At the PBE level, WIrO4 (space group P21/c) shows a formation energy of -1.3 eV per atom.